DFT results

As1 B4 P1 Sb2 (R3m, No. 160), (11-20) facet, film thickness 8.7 Å
functional: HISS
electron affinity: 4.31 eV

thorium tetrachloride (I4_1/a, No. 88), (110) facet, film thickness 9.1 Å
functional: GGA-PBEsol
electron affinity: 4.28 eV

germanium telluride (P2_12_12_1, No. 19), 2D form, N = 2 layers
functional: r2SCAN+rVV10
electron affinity: 3.92 eV
observed: GeTe (R3m): electron affinity 4.2 eV (2e+20 carriers per cm³, from Al-Al2O3-GeTe junction, tunnelling)

baddeleyite (zirconia), (110) facet, film thickness 3.6 Å
functional: HISS
electron affinity: 1.92 eV
observed: ZrO2 (phase not stated): electron affinity 2.4 eV

cesium borohydride (F-43m, No. 216), (110) facet, film thickness 12.8 Å
functional: HLE16
electron affinity: 1.29 eV

Ruddlesden-Popper strontium orthotitanate (I4/mmm, No. 139), (100) facet, film thickness 7.7 Å
functional: r²SCAN
electron affinity: 1.40 eV

Ge5S2SeTe2 (Cm), (010) surface, 4.0 Å film
functional: WC
electron affinity: 4.04 eV

Co1 O4 V1 (C2/m, No. 12), (100) facet, film thickness 16.6 Å
functional: r²SCAN
electron affinity: 7.27 eV

CoFCl (P21/m), sheet, 2 layers
functional: r2SCAN+rVV10
electron affinity: 5.06 eV

MgO (P63mc), (11-20) surface, 4.9 Å film
functional: TM
electron affinity: 2.69 eV
observed: MgO (rocksalt, Fm-3m): electron affinity 0.85 eV (300 K)

matlockite-type BaFCl (P4/nmm, No. 129), (100) facet, film thickness 8.7 Å
functional: HSE
electron affinity: 0.95 eV

Al2 As5 Ga3 (I-4m2, No. 119), (100) facet, film thickness 6.0 Å
functional: r²SCAN
electron affinity: 4.85 eV

Sb6 Se1 Te8, neutral tellurium vacancy (V_Te) (site 2 of 4) in a sheet, calculated in a cell of 30 atoms
functional: HSE12
electron affinity: 4.13 eV

Bi1 Cu1 O3, (001) surface slab, ~13 Å thick, indexed on the ordered crystal's axes
functional: HSE
electron affinity: 4.41 eV

alpha-quartz silica (P3_221, No. 154), (0001) facet, film thickness 7.3 Å
functional: LDA
electron affinity: 4.61 eV
observed: SiO2 (amorphous): electron affinity 0.9 eV (300 K, approximate)

Mg1 Pb4 Se5 (C2/m, No. 12), (100) facet, film thickness 18.3 Å
functional: LDA
electron affinity: 3.88 eV

WMoS4 (Cmm2), sheet, 1 layer
functional: rVV10
electron affinity: 4.31 eV

Al1 Cu1 Se1 Te1 (Cc, No. 9), (010) facet, film thickness 4.1 Å
functional: HISS
electron affinity: 2.98 eV

Ag2 Ge1 Hg1 S3 Te1 (Cm, No. 8), (010) facet, film thickness 4.0 Å
functional: r2SCAN+D3(BJ)
electron affinity: 4.01 eV

chalcopyrite copper gallium telluride (I-42d, No. 122), (110) facet, film thickness 8.5 Å
functional: r²SCAN
electron affinity: 3.85 eV

At2 Cs2 O1 Rb2 (I4/mmm, No. 139), (100) facet, film thickness 8.5 Å
functional: LDA
electron affinity: 2.57 eV

Br3 Fe1 Tl1 (Pnma, No. 62), (010) facet, film thickness 3.8 Å
functional: PBEsol+SOC
electron affinity: 4.52 eV

Hg3 S2 Se1 (P3m1, No. 156), (11-20) facet, film thickness 6.3 Å
functional: rMS-RPBEl
electron affinity: 4.39 eV

Na2 O3 U1 (C2/m, No. 12), (010) facet, film thickness 10.2 Å
functional: HISS
electron affinity: 1.34 eV

I2 S2 Ti1, 2D form
functional: HSE12
electron affinity: 4.54 eV

Al1 Ge1 Te3 (P-31m, No. 162), 2D form, N = 2 layers
functional: r2SCAN+D3(BJ)
electron affinity: 4.01 eV

Mo2 Se3 Te1, 2D form
functional: r2SCAN+D3(BJ)-ATM
remark: doubtful
electron affinity: 4.18 eV

Pb3 Se1 Te2 (Pmmn, No. 59), (010) facet, film thickness 6.4 Å
functional: HSE12
electron affinity: 3.02 eV

Hf3 S4 Se4 Ti1, tellurium dopant on a sulfur site (Te_S) (site 4 of 4) in a sheet, 1 of 12 replaced
functional: sX-LDA
remark: doubtful
electron affinity: 5.41 eV

Mo3 S5 Te1 (Cm, No. 8), 2D form, 1 ML
functional: r2SCAN+SOC
remark: doubtful
electron affinity: 3.69 eV

Pb5 S6 Sn1 (C2/m, No. 12), (010) facet, film thickness 12.5 Å
functional: HSE
electron affinity: 3.00 eV

Au1 P1 Sr1 (P2_13, No. 198), (001) facet, film thickness 6.5 Å
functional: r²SCAN
electron affinity: 3.43 eV